Calculated properties

When MnGaSi in I4/mmm, No. 139 is calculated with DFT-HSE06, the lowest zone-center optical phonon frequency (negative if imaginary) is 90.24 cm-1.
We ran DFT-HSE06 on Y2RuSi in P4/mmm, No. 123 and found that its lowest zone-center optical phonon frequency (negative if imaginary) is 109.2 cm-1.
When SnSiO4 in Cmmm (+1% uniaxial strain along [001]) is calculated with PET-OMat-S (machine-learned potential), the E(ε) − E(0) is 1.006 meV/atom and the uniaxial stress (tension positive) is 3.213 GPa.
When ScIrCoGa in F-43m, No. 216 is calculated with MACE-MPA-0 (machine-learned potential), the average volume per atom is 15 Å3/atom.
We ran DFT-PBEsol on NbCoNiSi2 in I-4m2, No. 119 and found that its vt (polycrystal) is 3.772 km s⁻¹ and its θD from the mean sound velocity is 539.5 K.
We ran PET-OMAD-S (machine-learned potential) on Cu2CdPbS2Se2 in C2, No. 5 (at the lattice parameters of Cu2CdGeS2Se2) and found that its lowest zone-center optical phonon frequency (negative if imaginary) is 24.65 cm-1.
When FeCoPd2P2 in P-4m2, No. 115 is calculated with PET-OMat-S (machine-learned potential), the average volume per atom is 13 Å3/atom.
When TaRuBi in F-43m is calculated with DFT-PBEsol, the direction-averaged hole mass mh (harmonic mean) is 0.647 m_e, the Hill shear modulus is 57.16 GPa, the isotropic Young's modulus in the Voigt–Reuss–Hill (VRH) scheme is 154.6 GPa, the elastic stiffness constant C11 is 263.0 GPa and the elastic stiffness constant C12 is 129.8 GPa.
We ran DFT-HSE06 on sulvanite-type Cu3VTe4 in P-43m and found that its calculated lowest direct bandgap is 1.367 eV.
When Cd3HgS4 in Cmmm (on the lattice of Mg3HgS4) is calculated with DFT-PBEsol, the calculated Eg is 0.0 eV.
We ran HISS on RuIrGa2 in Fm-3m, No. 225 and found that its calculated Eg is 0.0 eV.
When ZnB2GeO6 in R-3, No. 148 is calculated with DFT-PBEsol, the elastic stiffness constant C33 is 228.6 GPa, the elastic stiffness constant C44 is 53.85 GPa, the Poisson's ratio (Hill) is 0.294, the polycrystalline longitudinal sound velocity is 7.726 km s⁻¹, the vt (polycrystal) is 4.173 km s⁻¹ and the θD from the mean sound velocity is 672.7 K.